First-principles data

At the r2SCAN+rVV10 level, Ca2InBiAs in P21/m shows an absorption of a small sphere in water (400 to 700 nm) of 22 μm²/μm³ and an absorption of a small sphere in water (700 to 1350 nm) of 5.4 μm²/μm³. At the r²SCAN level, Cu4 Ni1 Sc5 in P4/mmm, #123 shows an electrons per atom (filled shells, Sc 3d) of 2.0, a band centre from the Fermi level (filled shells, Sc 3d) of -1.95 eV, an electrons per atom (filled shells, Ni 3d) of 8.9, a band centre from the Fermi level (filled shells, Ni 3d) of -2.06 eV, an electrons per atom (filled shells, Cu 3d) of 9.7 and a band centre from the Fermi level (filled shells, Cu 3d) of -3.37 eV. According to r2SCAN+rVV10, Co1 S4 Tl1 in P-1, #2 has an energy above hull of 95 meV/atom, a cohesive energy of 3.55 eV/atom, a density of 4.82 g/cm³ and a formation energy with spin-orbit coupling of -0.250 eV/atom. According to r2SCAN+U, Ca2 Fe2 Ga1 La1 O8 in Pm, #6 has a hole mass (along a) of 0.60 m_e and a hole mass (along c) of 18 m_e. According to r²SCAN, F1 La1 Se1 in P-6m2, #187 has an elastic constant (C11) of 167 GPa, an elastic constant (C12) of 88.2 GPa, an elastic constant (C13) of 33.6 GPa, an elastic constant (C33) of 142 GPa and an elastic constant (C44) of 36.4 GPa. At the r²SCAN level, Ba1 Fe1 Mo1 P2 in I-4m2, #119 shows an interband ε2 (0.5 eV) of 16, an interband ε2 (0.75 eV) of 22, an interband ε2 (1 eV) of 22, an interband ε2 (1.25 eV) of 17, an interband ε2 (1.5 eV) of 14 and an interband ε2 (2 eV) of 12. At the r2SCAN+U level, F8 K1 Mo1 Sn2 in P-1, #2 shows an electron density of states mass of 0.90 m_e, an effective density of conduction states at 300 K of 2.1e+19 per cm³, a distance to the next conduction band of its spin of 1.20 eV, a distance to the conduction bottom of the other spin of 0.05 eV, a hole mass of 2.0 m_e and a hole density of states mass of 1.8 m_e. According to r²SCAN, Ba2 Eu1 O6 Ta1 in R-3, #148 has a hole mass (in the ab plane) of 2.9 m_e and a hole mass (along c) of 2.5 m_e. According to r²SCAN, V12PdPt3 in Pmmm has a states at the Fermi level per eV per atom of its element (V 3d) of 1.15, a states at the Fermi level per eV per atom of its element (Pd 4d) of 0.44 and a states at the Fermi level per eV per atom of its element (Pt 5d) of 0.38. According to r2SCAN+U, Cs1 O3 Pu1 Rb1 in C2/c, #15 has an energy above hull of 78 meV/atom and a density of 5.79 g/cm³. At the r²SCAN level, As1 Dy1 Pd1 in Pnma, #62 shows a field gradient Vzz (As) of 11.5 ×10²¹ V/m², a field gradient's asymmetry (As) of 0.34, a quadrupole coupling size (As) of 86.5 MHz and a highest NQR line (As) of 44.1 MHz. According to r²SCAN, B3 Cu2 Ir4 in Amm2, #38 has an interband ε2 (0.5 eV) of 32, an interband ε2 (0.75 eV) of 27, an interband ε2 (1 eV) of 15, an interband ε2 (1.25 eV) of 18, an interband ε2 (1.5 eV) of 21 and an interband ε2 (2 eV) of 16.